DFT results

HSE06+D3(BJ) gives Sb₂AsS₂ (C2/m, #12) (remark: doubtful: it includes the strain energy of another functional's geometry) an E_f of -0.2 eV per atom.
PET-OMat-S (machine-learned potential) gives Bi5Se8 (F-43m) an E_f of -0.3 eV per atom.
r2SCAN+SOC predicts that YbAgIn₂ (Cmcm, #63) has an E_f of -0.4 eV per atom.
N12 gives SnPtS2Se2 (C2) an E_f of -0.1 eV per atom.
r2SCAN+D3(BJ)-ATM gives GaNbO₄ (P2/c, #13) an E_f of -2.6 eV per atom.
HSE06 gives SrMgAu₂Ge₂ (P3̄m1, #164) (remark: doubtful: it includes the strain energy of another functional's geometry) an E_f of -0.5 eV per atom.
PET-OMat-S (machine-learned potential) gives Pt₃Al₂ (P6₃/mmc, #194) an E_f of -0.9 eV per atom.
mBEEF predicts that Ag₅Au₃ (Pmm2, #25) (remark: doubtful: it includes the strain energy of another functional's geometry) has an E_f of 0.0 eV per atom.
PET-MAD-S 1.6 (machine-learned potential) gives NbSn₂ (I4/mmm, #139) an E_f of 0.0 eV per atom.
HSE06 gives Fe4Co3Ni9 (P-4m2) an E_f of -0.2 eV per atom.
vdW-DF2 gives AgBi₃O₄Br₂ (Amm2, #38) (remark: doubtful: it includes the strain energy of another functional's geometry) an E_f of -1.1 eV per atom.
rev-vdW-DF2 predicts that ScHf₂Al₃ (Imma, #74) (remark: doubtful: it includes the strain energy of another functional's geometry) has an E_f of -0.4 eV per atom.
optB88-vdW predicts that ordered Cd₀.₂₅Mg₀.₂₅Hg₀.₅S₀.₇₅Se₀.₂₅ (Pm, #6) (remark: doubtful: it includes the strain energy of another functional's geometry) has an E_f of -0.7 eV per atom.
PBEsol predicts that ZrTiCu (I4mm, #107) has an E_f of -0.1 eV per atom.
PET-MAD-S 1.6 (machine-learned potential) predicts that Ta₃W₄N₇ (P6̄m2, #187) has an E_f of -0.6 eV per atom.
PBEsol predicts that Na₂Cu₂ZrS₄ (C2/m, #12) has an E_f of -1.1 eV per atom.
mBEEF predicts that Rb₂MgMnF₆ (P4/mmm, #123) (remark: not the ground state) has an E_f of -3.2 eV per atom.
MACE-MPA-0 (machine-learned potential) gives Co6BSn2 (Fm-3m) an E_f of -0.1 eV per atom.
r2SCAN predicts that La7BiSb2N2 (I4/mmm) has an E_f of -1.2 eV per atom.
r2SCAN gives In2GaTe3 (I4/mmm) an E_f of -0.3 eV per atom.
r2SCAN+D3(BJ) predicts that Sc₆Ru₅Sn (Immm, #71) has an E_f of -0.7 eV per atom.
r2SCAN+D3(BJ) predicts that an isolated sheet of Ta₂ReS₅Se (Cm, #8) (1L) has an E_f of -1.0 eV per atom.
r2SCAN predicts that Sc₂GeN (P6₃/mmc, #194) has an E_f of -1.5 eV per atom.
PBEsol gives CoRu5Ni6Cu3 (P31m) an E_f of 0.1 eV per atom.
optB88-vdW gives Fe₁₃Co₂Pt (P4/mmm, #123) (remark: doubtful: it includes the strain energy of another functional's geometry) an E_f of 0.0 eV per atom.
HSE06 predicts that La₂Ni₃Si₂ (C2/m, #12) (remark: doubtful: it includes the strain energy of another functional's geometry) has an E_f of -0.6 eV per atom.
WC gives LiAgCu16 (C2/m) (remark: doubtful: it includes the strain energy of another functional's geometry) an E_f of 0.0 eV per atom.
r2SCAN+SOC predicts that SrAu₂Ga₂Sn (P3̄m1, #164) (remark: doubtful: it includes the strain energy of another functional's geometry) has an E_f of -0.4 eV per atom.
r2SCAN gives PdPt3In4 (Im-3m) an E_f of -0.5 eV per atom.
LDA predicts that Al₂B₂P₃Sb (R3m, #160) (remark: doubtful: it includes the strain energy of another functional's geometry) has an E_f of -0.2 eV per atom.
HSE06 gives LaCuS₂ (Pnma, #62) an E_f of -1.6 eV per atom.
In the lab, AuCu3 (phase not stated) shows a formation enthalpy of -27.5 kJ/mol (298 K). r2SCAN+SOC predicts that AuCu3 (I4/mmm) (remark: doubtful: it includes the strain energy of another functional's geometry) has an E_f of 0.0 eV per atom.